Computed values

Crystal; Symmetry; Case; Theory; Remark; Result; experiment
Al3PAs2; P3m1; Sn substituting for Al (next to 3 As and 1 P), 3.7% Sn; DFT-PBEsol; -; "cell length a 3.975 Å; unit cell dimension c 9.742 Å; mean dopant-site bond length (CN = 4) 2.582 Å; ΔV_atom/V_atom 0.660 %"; -
hafnium germanate (1 0 0); Cmmm, #65; 16.5 Å thick; HSE06@PBE; -; E_vac − E_VBM 9.1 eV; -
ordered Ga0.75Al0.25As (11-20); R3m, #160; 4.0 Å thick; DFT-r2SCAN; -; calculated electronic band gap 1.9 eV; Ga0.75Al0.25As (alloy, F-43m): band gap 1.81 eV (film, 300 K, direct, reflectivity)
ordered Hf0.5Zr0.5S2; C2/m, #12; isolated sheet, 2-layer stack; PBE+D3(BJ); -; cleavage energy 0.4 J/m2; -
titanium orthosilicate (1 0 0); Cmmm, #65; 15.7 Å thick; HSEsol; -; calculated min. direct gap 2.406 eV; -
LuTaO4; Pc; (010) surface, 5.0 Å film; revPBE; -; E_vac − E_VBM 7.2 eV; -
Na2LiAgCl4; R-3m, #166; -; PET-OMat-S (machine-learned potential); -; "stiffness matrix element C44 9.50 GPa; highest phonon frequency at q = 0 for the cell used in the calculation 311.3 cm^-1"; -
ordered In0.5Ga0.5S; R3m, #160; isolated sheet, 2-layer stack; HSE06@PBE; doubtful; E_vac − E_VBM 6.8 eV; -